DFT results

- Co in Fm-3m, free-standing 0.59 nm diameter [100] nanowire, 9 atoms per repeat, 300 K, current along the wire: r2SCAN on rescaled PBEsol geometries (remark: not checked against measurements; another spin state competes) ballistic conductance 4.89 G₀, ballistic conductance normalised to cross-sectional area 1.37 ×10¹⁵ S/m², ballistic conductance per unit area normalised by its bulk value 1.09, CRTA conductivity divided by the bulk value at identical τ 0.867, percentage of ballistic conductance carried by majority-spin electrons 41 %
- nickel monosilicide in Pnma, free-standing [100] NW (diameter 1.5 nm), longitudinal transport at 300 K, one 76-atom Ni38Si38 unit per period: DFT (r2SCAN) (remark: not checked against measurements; the k-mesh may miscount a channel) ballistic conductance at E − E_F = -0.2 eV 7.48 G₀, ballistic conductance at E − E_F = -0.1 eV 8.49 G₀, ballistic conductance at E − E_F = +0.1 eV 8.28 G₀, ballistic conductance at E − E_F = +0.2 eV 7.87 G₀
- IrAl in Pm-3m, free-standing [110] NW (diameter 1.84 nm), longitudinal transport at 300 K, one 84-atom Al42Ir42 unit per period: DFT (r2SCAN) (remark: not checked against measurements; the k-mesh may miscount a channel) ballistic conductance at E − E_F = -0.2 eV 12.1 G₀, ballistic conductance at E − E_F = -0.1 eV 11.8 G₀, ballistic conductance at E − E_F = +0.1 eV 12.4 G₀, ballistic conductance at E − E_F = +0.2 eV 13.1 G₀
- Cu in Fm-3m, free-standing 1.27 nm diameter [111] nanowire, 69 atoms per repeat, 300 K, current along the wire: PBEsol on rescaled r2SCAN geometries (remark: not checked against measurements) ballistic conductance at E − E_F = -0.2 eV 11.9 G₀, ballistic conductance at E − E_F = -0.1 eV 13.4 G₀, ballistic conductance at E − E_F = +0.1 eV 11.1 G₀, ballistic conductance at E − E_F = +0.2 eV 10.8 G₀
- aluminum in Fm-3m, free-standing [110] NW (diameter 0.76 nm), 8 atoms/cell, 300 K, I ∥ wire axis: PBEsol on rescaled r2SCAN geometries (remark: not checked against measurements) ballistic conductance at E − E_F = -0.2 eV 10.4 G₀, ballistic conductance at E − E_F = -0.1 eV 10.3 G₀, ballistic conductance at E − E_F = +0.1 eV 11.6 G₀, ballistic conductance at E − E_F = +0.2 eV 10.8 G₀
- titanium disilicide in Fddd, free-standing [010] NW (diameter 0.44 nm), axes chosen so that a < b < c, 9-atom Ti3Si6 repeat unit, axial transport at 300 K: DFT (r2SCAN) (remark: not checked against measurements; partly reconstructed from the ideal cut; magnetic here, unlike the bulk, perhaps spuriously; gapped, so only thermal carriers conduct and the value is very unsure) ballistic conductance 0.000 G₀, ballistic conductance normalised to cross-sectional area 0.000 ×10¹⁵ S/m², ballistic conductance per unit area normalised by its bulk value 0.000, CRTA conductivity divided by the bulk value at identical τ 0.000
- NiAl in Pm-3m, free-standing 0.46 nm diameter [100] nanowire, 4 atoms per repeat, as Al2Ni2, 300 K, current along the wire: PBEsol on rescaled r2SCAN geometries (remark: not checked against measurements; the relaxation wasn't fully converged; its moments gain little, and may vanish with more k-points) ballistic conductance 4.32 G₀, ballistic conductance normalised to cross-sectional area 2.04 ×10¹⁵ S/m², ballistic conductance per unit area normalised by its bulk value 2.05, CRTA conductivity divided by the bulk value at identical τ 1.41, percentage of ballistic conductance carried by majority-spin electrons 57 %
- platinum silicide in Pnma, free-standing [001] NW (diameter 0.76 nm), longitudinal transport at 300 K, one 18-atom Pt9Si9 unit per period: PBEsol + non-self-consistent spin-orbit coupling on rescaled r2SCAN geometries (remark: not checked against measurements; partly reconstructed from the ideal cut) ballistic conductance at E − E_F = -0.2 eV 1.92 G₀, ballistic conductance at E − E_F = -0.1 eV 1.69 G₀, ballistic conductance at E − E_F = +0.1 eV 2.07 G₀, ballistic conductance at E − E_F = +0.2 eV 1.97 G₀
- zirconium mononitride in Fm-3m, free-standing [111] NW (diameter 0.62 nm), longitudinal transport at 300 K, one 20-atom Zr10N10 unit per period: DFT (r2SCAN) (remark: not checked against measurements; magnetic here, unlike the bulk, perhaps spuriously; gapped, so only thermal carriers conduct and the value is very unsure) ballistic conductance 0.0867 G₀, ballistic conductance normalised to cross-sectional area 0.0222 ×10¹⁵ S/m², ballistic conductance per unit area normalised by its bulk value 0.0191, CRTA conductivity divided by the bulk value at identical τ 0.0062